With PBE+D3, we obtain for GeSi3O8 (P312) (P312 order with 50% unlike pairs) (remark: doubtful: it includes the strain energy of another functional's geometry) an energy relative to the P3 ordering of 0.074 meV/atom.